r²SCAN predicts that FeRh₄ZnIn₂ (space group P4/mmm) has a Fe local moment of 3.48 Bohr magnetons and a Rh local moment of 0.33 Bohr magnetons.
r2SCAN+rVV10 predicts that K₈BaSe₆ (space group I-42m) has a formation energy of -1.37 eV/atom.
r²SCAN gives Na₂MnV₂Se₆ (space group C2/m) a n(Mn 3d) per atom summed over filled states of 5.3, an occupied Mn 3d band center relative to the Fermi level of -3.69 eV, a n(V 3d) per atom summed over filled states of 3.7, an occupied V 3d band center relative to the Fermi level of -1.80 eV, a n(Se 4p) per atom summed over filled states of 4.7 and an occupied Se 4p band center relative to the Fermi level of -3.01 eV.
r²SCAN gives Sr₂CaIrO₆ (space group Fm-3m) an average volume of strontium atoms by Bader partitioning of 17.7 Å³, an average volume of calcium atoms by Bader partitioning of 10.2 Å³, an average volume of iridium atoms by Bader partitioning of 10.0 Å³ and an average volume of oxygen atoms by Bader partitioning of 13.9 Å³.
r²SCAN gives BaNi₂Ge₂ (space group Pnma) an absolute value of the nuclear quadrupole coupling constant of nickel of 9.90 MHz, a highest Ni NQR frequency of 5.54 MHz, an electric field gradient (EFG) V_zz at germanium nuclei of 10.5 ×10²¹ V/m², an EFG asymmetry parameter η at the Ge site of 0.61, an absolute value of the nuclear quadrupole coupling constant of germanium of 49.8 MHz and a highest Ge NQR frequency of 8.04 MHz.
r2SCAN shifted to the HSE06 gap gives LiPr₂(CN₂)₂F₃ (space group C2/c) a RI at 589 nm (9° from the c axis) of 1.75, a refractive index n along [010] at λ = 589 nm of 1.81 and a refractive index at 589 nm nearly parallel to a* of 2.26.
r2SCAN+rVV10 predicts that CsAlP₂Se₃S₄ (space group C2) has a m_h* (13° from c) of 2.0 m0, an effective hole mass parallel to b of 2.2 m0 and a valence-band hole effective mass at an angle of 13° to the reciprocal axis a* of 3.1 m0.
r2SCAN shifted to the HSE06 gap gives K₂CaP₄O₁₂ (space group I-4) an E_onset (direct absorption, α = 1/μm) of 8.44 eV, a calculated onset energy in excess of the band gap E_g of 0.72 eV, an E_onset (direct absorption, α = 10/μm) of 9.39 eV, a coefficient of direct absorption for 589 nm light of 0.00 per μm and a η_max of an ideal 0.5 μm thick solar cell (direct transitions only) of 0.0 %.
r²SCAN gives AgAu₃ (space group Cmmm) a formation energy of -0.05 eV/atom.
r2SCAN+U predicts that YFeIrO₆ (space group P-31c) has a pressure derivative of the band gap of -7.4 meV/GPa, a calculated band-gap deformation potential dE_g/d ln V of 1.21 eV, a calculated dE_g^dir/d ln V of 0.84 eV, a logarithmic derivative of the magnetic moment with respect to volume of 0.21 and a B of 164 GPa.
r2SCAN shifted to the HSE06 gap predicts that IrF4 (space group P212121) has a n_∞ of 2.07, a high-frequency relative permittivity of 4.27, a RI at 589 nm of 2.56, a Δn(λ → ∞) of 0.132, a 589 nm birefringence of 0.379 and an E_onset (direct absorption, α = 1/μm) of 2.20 eV.
r2SCAN shifted to the HSE06 gap gives CaPtV₂O₈ (space group P-3m1) an E_onset (direct absorption, α = 1/μm) of 3.54 eV, a calculated onset energy in excess of the band gap E_g of 0.15 eV, an E_onset (direct absorption, α = 10/μm) of 3.55 eV, a coefficient of direct absorption for 589 nm light of 0.00 per μm and a η_max of an ideal 0.5 μm thick solar cell (direct transitions only) of 1.0 %.
r²SCAN gives Pt₆InAs (space group P4/mmm) a n(Pt 5d) per atom summed over filled states of 9.0, an occupied Pt 5d band center relative to the Fermi level of -3.45 eV, a n(In 5s) per atom summed over filled states of 1.2, an occupied In 5s band center relative to the Fermi level of -6.82 eV, a n(In 5p) per atom summed over filled states of 2.0 and an occupied In 5p band center relative to the Fermi level of -5.16 eV.
r²SCAN predicts that Fe2CoPt2 (space group C2/m) has an electric field gradient (EFG) V_zz at iron nuclei of -1.03 ×10²¹ V/m², an EFG asymmetry parameter η at the Fe site of 0.25, an electric field gradient (EFG) V_zz at cobalt nuclei of 4.51 ×10²¹ V/m², an EFG asymmetry parameter η at the Co site of 0.60, an absolute value of the nuclear quadrupole coupling constant of cobalt of 45.8 MHz and a highest Co NQR frequency of 9.45 MHz.
r²SCAN gives V₃W₆Cr₂ (space group C2/m) a net magnetic moment μ of 0.00 Bohr magnetons per atom.
r²SCAN predicts that Mn8Ga4CN3 (space group P-3m1) has a bulk modulus of 93 GPa.